At the DD-RSH-CAM level, Ti-site Ge (GeTi) in rutile (titanium(IV) oxide) shows a highest stable charge of 2 e and a lowest stable charge of 0.00 e. According to r²SCAN on HSE06 geometries, a Si interstitial (Siᵢ) in beta-trisilicon tetranitride (space group P6₃/m) (charge -3, spin 1/2, about C3h symmetry, nucleus: Si with 3 Si at 2.34 Å, part of the defect and with the most spin) has a net spin on the atom (in its Voronoi cell) of 0.665 electrons. According to HSE06 on r²SCAN geometries, an O atom (bonded to 2 Ga and 1 Zn; 3.37 Å from the defect) at an O vacancy (charge 0; the missing O was bonded to 1 In, 1 Ga and 1 Zn; nearest metals Ga at 1.5 Å, Zn at 1.7 Å, In at 2.1 Å, Ga at 2.8 Å and Ga at 3.3 Å) in amorphous InGaZnO4 of low density (5.53 g/cm³) (remark: such values missed their lab check; a learned potential made the glass) has a quadrupole coupling C_Q of ¹⁷O of -4.91 MHz. According to r²SCAN+rVV10, WCl₆ on clean Ir(111) (molecularly adsorbed at 0.98 per nm²) (remark: at best metastable, as a reacted form is lower in r2SCAN+rVV10) has a net Bader charge on the adsorbate of -0.56 e and a work function change on adsorption of 0.30 eV.